DFT results

4H-SiC, v(Si)-mediated Bi(Si) diffusion, singly positive, unpaired electrons: 2 by r2SCAN meta-GGA (remark: this method missed its lab check) => hopping barrier within the (0 0 1) plane 6.50 eV
GaP, v(Ga)-mediated Ti(Ga) diffusion, doubly negative by r2SCAN meta-GGA => ΔEm for 3D migration 1.96 eV, maximum E_saddle among steps that move the dopant 0.72 eV
corundum Al2O3, P(i) migration, net charge +5 by r2SCAN meta-GGA (remark: r2SCAN's barrier changed by +0.91 eV from the smaller supercell to the larger, so it may not be converged in the cell's size; this method missed its lab check) => ΔEm for three-dimensional migration 3.81 eV
ZnO, Li migration by the interstitial mechanism, wurtzite, charge +1 by r2SCAN meta-GGA (remark: this method missed its lab check) => barrier height for migration in the [0 0 1] direction 0.64 eV